Calculated properties

We ran PBEsol ΔSCF on r2SCAN geometries on a Si atom (bonded to 4 O at 1.61 to 1.62 Å; 4.3 Å into the amorphous SiO2 from the electrode's outer plane) in a stack of Pt/a-SiO₂/Pt junction with (111)-oriented electrodes (remark: atoms' shifts narrowly missed their lab check; one small model of the interface; the stack has a lower, rebuilt form; the oxide's binding energies are probably too high) and found that its core-level Si 2p binding energy (from the Fermi level, calibrated to one measured line) is 102.77 eV.